Calculated properties

1. HfZr₅Au₂N₂ [I4/mmm]: r2SCAN E_f -1.07 eV per atom
2. ordered GaTe₀.₅Se₀.₅ [P6̄m2], neutral Se monovacancy, 32-atom cell, from the pure elements: LDA (remark: doubtful: it includes the strain energy of another functional's geometry) ΔEf 2.89 eV
3. Cu2Ga4P2Se3S [C2]: HSE06 calculated band gap 1.33 eV
4. alpha-Sn [Fd-3m]: LDA N(E) within ~0.4 eV of EF 0.097 states/eV per atom
5. Hf₂ZrCo₂Si₃ [Cmcm], neutral Si monovacancy (next to 3 Co, 4 Hf, 1 Si and 1 Zr), 48-atom cell, from the pure elements: HSE06 (remark: doubtful: it includes the strain energy of another functional's geometry) ΔEf 3.61 eV
6. CdHgOSe (100) [Pca2₁], 6.7 Å film: HSE06 ionization energy 5.95 eV
7. LiSrP [P63/mmc], (11-20) surface, 4.3 Å film: HSE06 calculated min. direct gap 1.033 eV
8. In₃Ga₃SeTe₅ [Cm], free-standing 2D crystal, 1 layer: HSE06+D3 mean distance to the closest neighbouring atom 2.626 Å, height difference Δz between the highest and lowest atoms 5.635 Å, length of lattice vector a 4.137 Å, cell length b 24.30 Å
9. Na₂AgPO₄ (100) [I4̄2m], 4.8 Å film: r2SCAN calculated band gap 3.26 eV
10. ScAgZrS₄ [Imma], neutral Zr monovacancy, 28-atom cell, from the pure elements: PET-OMAD-S (machine-learned potential) ΔEf 9.05 eV
11. KNa₂SbCl₆ [R3], Sr substituting for Na (site 1 of 2), 1 in 8: PBEsol ΔE_sub -0.60 eV
12. V₂Pt₂S₃Se₅ [Cm]: PBEsol+DMFT largest screened d-shell local moment in the paramagnetic phase 1.122 μ_B, largest unscreened (instantaneous) d-shell local moment 1.979 μ_B
13. dhcp Al [P63/mmc]: r2SCAN length of lattice vector a 2.818 Å, lattice parameter c 9.262 Å
14. CaAgF₄ [C2/c], neutral Ag monovacancy, 24-atom cell: MS0 total spin magnetic moment of the cell 1 μ_B, largest single-site spin moment (m_max) 0.300 μ_B
15. Au₂GaSn₂ [Cmc2₁], Al substituting for Ga, 1 in 6: PBEsol N(E) within ~0.4 eV of EF 0.289 states/eV per atom
16. ZrUS2Se2 [Pmn21]: r2SCAN magnetic moment 0.33 μB per atom
17. CdCN₂ [R3̄m], Pt substituting for Cd, 1 in 16: HSE06 calculated largest energy gap near the Fermi level 2.255 eV, calculated HOMO-LUMO gap 2.255 eV, total spin magnetic moment of the cell 2 μ_B, largest single-site spin moment (m_max) 1.266 μ_B
18. YPd₂Zn₄ (100) [P4₂/mnm], 3.7 Å film: r2SCAN (remark: doubtful) N(E) within ~0.2 eV of EF 0.582 states/eV per atom
19. Sc₄PdZnAl₂ [R3̄m], neutral antisite Sc on the Zn sublattice, 32-atom cell: r²SCAN+D3(BJ)-ATM N(E) within ~0.4 eV of EF 0.742 states/eV per atom
20. Ta₃Ni₄ [I4/mmm]: HSE06 (remark: doubtful: it includes the strain energy of another functional's geometry) E_f -0.28 eV per atom
21. SiAsS [P1̄], free-standing 2D crystal, 1 layer: revTPSS conduction band minimum below the vacuum level 3.80 eV
22. Ca₂Mg₃Au₂Ga [Cm], neutral Mg monovacancy (next to 3 Au, 5 Ca and 4 Mg), 48-atom cell, from the pure elements: HSE06 (remark: doubtful: it includes the strain energy of another functional's geometry) ΔEf 1.34 eV
23. TiTaWAl, (110) film, about 12 Å thick, with Cu for the outermost Al: HSE06 N(E) within ~0.2 eV of EF 0.516 states/eV per atom
24. K₂PbSSe (010) [P2₁/m], 8.6 Å film: HSE06 ionization energy 4.00 eV
25. fluorite-type PtAl₂, Ge substituting for Pt, 1 in 16: r²SCAN+SOC N(E) within ~0.4 eV of EF 0.354 states/eV per atom
26. MnIr₅ (010) [Cmmm], 17.0 Å film: HSE06 (remark: doubtful: it includes the strain energy of another functional's geometry) surface formation energy 3.25 J m⁻²
27. KAuCl₂ (112̄0) [P6₃/mmc], 7.4 Å film: PBEsol ionization energy 5.81 eV
28. L12 TiPt3 [Pm-3m], Co substituting for Pt, 1 in 24: r2SCAN N(E) within ~0.4 eV of EF 0.557 states/eV per atom
29. Pd₈Al [I4/mmm]: PBEsol V/N 14.4 Å3/atom
30. CaY2Te3 [P-3m1], (11-20) surface, 6.5 Å film: PBEsol surface formation energy 0.78 J m⁻²
31. Mg₂Pb₃S₄Se (112̄0) [R3̄m], 6.0 Å film: LAK calculated min. direct gap 0.570 eV
32. CsCuSe (100) [Cmcm], 5.4 Å film: r²SCAN+rVV10+SOC (remark: doubtful: it includes the strain energy of another functional's geometry) surface formation energy 0.28 J m⁻²